Computed values

Li2O8IBr [I-4m2, #119]; DD-r2SCANH; theoretical electronic band gap 6.66 eV
Ni2CdZn2Se5 [I-4m2, #119]; PET-OMat-S (machine-learned potential); incompressibility 62 GPa
Ti4Se7Te [P3m1]; HSE06+D3(BJ); E_f -1.23 eV atom⁻¹
ZrMn2 [Fd-3m]; MS2; average volume per atom 14.2 Å^3/atom
Rb2Na2Pb4SbAs3 [Cm, #8], under biaxial strain of +2% in the (001) plane; SevenNet-l3i5 (machine-learned potential); E_strained − E_unstrained 2.481 meV per atom; ⟨σ∥⟩ (tension positive) 0.557 GPa
Sr2CuAuIn4 [Amm2, #38]; hybrid DFT (HSE06); theoretical electronic band gap 0.00 eV
KBa2BiO5 [Immm, #71], -1.5% (010) biaxial strain, out-of-plane dimension fixed; DFT (r2SCAN); theoretical electronic band gap 2.22 eV
Ir4Co5Ni [P4/mmm]; DFT (r2SCAN); crystallographic density Dx 14.77 g/cm³; mean nearest-neighbour distance 2.577 Å; a 2.658 Å; unit-cell parameter c 17.85 Å; average distance from the Co site to its 12 nearest neighbors 2.615 Å
D022-MgAl3; hybrid DFT (HSE06); average volume per atom 17.6 Å^3/atom
ordered Mo0.75W0.25Se2 [Cm, #8]; r2SCAN+D3(BJ); ΔE relative to the R3m configuration 0.000 meV per atom
Cu2Sn2Te3 [P21/c], at 4 GPa; DFT-PBEsol; average DOS within approximately ±0.4 eV of the Fermi level 0.323 states/eV per atom
LaNi2Ge2 [I4/mmm, #139]; DFT-PBEsol; E_f -0.73 eV atom⁻¹